DFT results

According to vdW-DF2, Pb2NiN2 [I4/mmm] has a density of states within about 0.2 eV of the Fermi level of 0.621 states/eV per atom.
At the DFT (LDA) level, InGaNSb [P3m1] (-0.5% biaxial strain in the (0001) plane) shows a density of states within about 0.2 eV of the Fermi level of 0.220 states/eV per atom.
According to PBE+D3(BJ), Re1 S2 Te2 V1 [P-6m2, No. 187] (+3% equibiaxial strain in (0001), other strain components zero) has a density of states within about 0.2 eV of the Fermi level of 0.712 states/eV per atom, an energy relative to the unstrained cell of 20.13 meV/atom and a mean in-plane stress, positive in tension of 4.886 GPa.
According to PBE+D3(BJ), Sb1 Sc1 Se1 Te2 [R3m, No. 160] (remark: doubtful) has a density of states within about 0.2 eV of the Fermi level of 0.022 states/eV per atom.
At the DFT-PBE level, Al2 Li1 Rh1 [Fm-3m, No. 225] shows a density of states within about 0.2 eV of the Fermi level of 0.376 states/eV per atom and a mean Fermi velocity of 8.021 10⁵ m/s.
At the LAK level, Ge1 Hf1 Si1 Zr1 [Pm, No. 6] (-2% equibiaxial strain in (001)) shows a density of states within about 0.2 eV of the Fermi level of 0.276 states/eV per atom.
At the DFT (LDA) level, Cu1 Pb2 Zr1 [P4/nmm, No. 129] (+3.6% equibiaxial strain in (001)) shows a density of states within about 0.2 eV of the Fermi level of 0.530 states/eV per atom.
According to DFT (LDA), WReSSe3 [P3m1] has a density of states within about 0.2 eV of the Fermi level of 0.565 states/eV per atom and a largest spin moment on one atom of 0.000 μB.